Calculations on an O atom (of a hydroxyl; neighbours Ga at 1.87 Å (which has 5 O), In at 2.10 Å (6 O); H at 0.995 Å; 1.0 Å from the defect) at interstitial H (charge +1; as a hydroxyl; nearest metals Ga at 2.3 Å, In at 2.6 Å, Ga at 2.6 Å, Zn at 2.7 Å and Ga at 2.9 Å) in amorphous InGaZnO4 (1 eV broadening, energy scale calibrated to ZnO's measured peak) with r2SCAN with half a core hole (remark: such values missed their lab check; a learned potential made the glass) yield an O K-edge XANES onset energy at σ = 0.25 Mb of 533.89 eV, an O K-edge absorption centroid position in the 528–548 eV window of 540.28 eV and an O K-edge absorption peak energy (single peak) of 540.5 eV.